Computed values

When BiGaSeO6 (P-31c) is calculated with DFT-r2SCAN, the shear modulus is 74.8 GPa, the Young's modulus is 194 GPa, the Poisson ratio is 0.30, the density is 6.96 g/cm³, the hydrostatic bulk modulus is 155 GPa and the universal anisotropy index is 0.81. We ran DFT-r2SCAN on SrPtZn2 (Cmcm) and found that its volume is 21.6 Å³/atom. We ran DFT-r2SCAN on E-type Gd2Si2O7 (Pnma) and found that its Neel temperature is 0.89 K, its mean field temperature is 2.3 K, its Curie Weiss temperature is -1.7 K, its magnon bandwidth is 0.16 meV, its fastest magnon speed is 0.050 km/s and its slowest magnon speed is 0.02 km/s. We ran r2SCAN+rVV10 on La2RhSe (R-3m) and found that its resistivity times mean free path along worst axis is 20.6 ×10⁻¹⁶ Ω m². When HgI3 (C2) is calculated with r2SCAN+rVV10, the energy of formation is -0.24 eV/atom. When Sr3As2 (Pnma) is calculated with r2SCAN+rVV10, the elastic constant (C11) is 62.9 GPa, the elastic constant (C12) is 28.2 GPa, the elastic constant (C13) is 22.8 GPa, the elastic constant (C22) is 79.7 GPa, the elastic constant (C23) is 23.3 GPa and the elastic constant (C33) is 64.2 GPa. When Fe3Al (R-3m) is calculated with DFT-r2SCAN, the volume is 12.3 Å³/atom. We ran r2SCAN + SOC on Ca(NH3)2(BH4)2 (Pbcn) and found that its valence spin splitting is 0.00 meV, its valence spin splitting coefficient α is 0.00 eV Å, its conduction spin splitting is 0.00 meV and its conduction spin splitting coefficient α is 0.00 eV Å.